formula  case  functional  remark  ΔE_HOMO relative to the polar Pca2_1 film, aligned at the anions [eV]  conduction-band offset relative to the polar Pca21 film (anion-aligned) [eV]
m-HfO2 (P21/c)  polar-phase (001) in-plane lattice, ε∥ = +3%, this phase in its lowest-energy epitaxial orientation  HSE06 on r2SCAN+rVV10 geometries  not checked against measurements  0.06  -0.42
HfO2 (polar orthorhombic Pca2₁) doped with Sr on 3.12% of the cation sublattice and charge-balanced by vacancies on 1.56% of O sites  in-plane lattice fixed to the polar phase's (001) plane at -2% biaxial strain, most stable orientation of this phase, one Hf31SrO63 special quasirandom structure  HSE06 on r2SCAN+rVV10 geometries  not checked against measurements  -0.04  -0.07